Bi2Ba3S8 (P-3m1, trigonal) by HSE06 => volume per atom 30 A^3/atom
AgRhMg4 (P4/mmm, tetragonal), substitutional zinc on the silver site, on 1 of 4 sublattice sites by r2SCAN => a 3.246 Å, lattice constant c 10.15 Å, mean distance between the dopant and its 8 nearest neighbours 2.829 Å, volume change per atom -0.499 %
NiUB4 (I4/mmm, tetragonal), substitutional phosphorus on the boron site (3-fold site), on 1 of 32 sublattice sites by r2SCAN (remark: doubtful: it includes the strain energy of another functional's geometry) => substitution energy 0.3 eV
Zr2C (R-3m), (10-11) surface, 11.3 Å film by HSE06 (remark: doubtful: it includes the strain energy of another functional's geometry) => γ_surf 2.3 J m⁻²
SrH2PbO2Br2 (Cm, monoclinic) by HSE06 => a 11.62 Å, unit-cell edge length b 4.090 Å, lattice constant c 7.550 Å
TiZr2C3 (I4/mmm, tetragonal), substitutional vanadium on the titanium site, on 1 of 5 sublattice sites by r²SCAN+SOC => substitution energy 1.3 eV
MoTa2Ti (Immm, orthorhombic), substitutional tungsten on the tantalum site, on 1 of 18 sublattice sites by HSE06 (remark: doubtful: it includes the strain energy of another functional's geometry) => substitution energy 0.0 eV
ZnAuGe (F-43m, cubic), (110)-oriented surface, film thickness 10.7 Å by PBEsol => γ_surf 0.9 J m⁻²